Computed values

Formula; Symmetry; Case; Functional; Remark; Formation energy [eV]
NaSr3TaO6; R-3c; neutral Na vacancy, 44-atom cell, from the pure elements; MACE-MPA-0 (machine-learned potential); -; 0.90
tetragonal SrCaMnO4; #107; neutral Sr vacancy defect (Vac_Sr), relative to the pure elements, supercell of 28 atoms; HSE06 hybrid DFT; doubtful: it includes the strain energy of another functional's geometry; 9.96
Ca2Cu4Zn3Al; P-4m2; neutral Ca vacancy, 30-atom cell, from the pure elements; PET-OMat-S (machine-learned potential); -; 2.79
Li2BaSiTe4; I-42m; neutral Li-on-Si antisite, 32-atom cell, from the pure elements; vdW-DF-cx; doubtful: it includes the strain energy of another functional's geometry; 1.53
rhombohedral B2NP; #160; neutral B vacancy defect (Vac_B) (site 1 of 4), relative to the pure elements, supercell of 32 atoms; PET-OMat-S (machine-learned potential); -; 2.99
rhombohedral Sc3Hf5N8; #166; neutral N vacancy defect (Vac_N) (next to 4 Hf and 2 Sc), relative to the pure elements, supercell of 32 atoms; r2SCAN+SOC; doubtful: it includes the strain energy of another functional's geometry; 3.98
K2NaInP2; C2/c; neutral P interstitial, 24-atom cell, from the pure elements; DFT (PBEsol); -; 1.01
tetragonal Hf2Pt9Bi; #123; neutral Pt vacancy defect (Vac_Pt) (site 1 of 4), relative to the pure elements, supercell of 24 atoms; optB88-vdW; doubtful: it includes the strain energy of another functional's geometry; 0.05